LuCo₃B₂ [P6/mmm, no. 191], Hᵢ⁰ center, 36-atom cell by EV93 -> D(E) averaged from about 0.4 eV below to about 0.4 eV above EF 0.566 states/eV per atom